Crystal  Symmetry  experimental value  Functional  Calculated VBM–CBM gap [eV]
As1 Cd1 P1 Si1  Cc  -  DD-RSH-CAM with spin-orbit coupling  1.82
Ir1 Ni1 Si1  Pnma  -  DFT-r2SCAN  0.00
NaAl(SO4)2  C2/m  -  DFT-HSE06  7.92
Magnéli phase V5O9  P-1  band gap 0.2 eV  DFT-HSE06  1.47
B1 Fe2 Ga1 O5  Pbam  -  r2SCAN+U  1.73
As4 Cd1 In2 Si1  I-42m  -  DFT-HSE06  0.90
Ag1 F2 Li1  R-3m  -  DFT-HSE06  3.31
Al1 B6 Bi1 O18 Sr6  R-3  -  DFT-r2SCAN  4.77
GeSeS  P21/c  -  DFT-HSE06  2.85
Ga5 O12 Sc3  Ia-3d  -  G0W0 with spin-orbit coupling  6.28
Ca2 Ga7 Ge1  P-4m2  -  DFT-r2SCAN  0.00
Ca2ScTaO6  P21/c  -  DFT-HSE06  5.46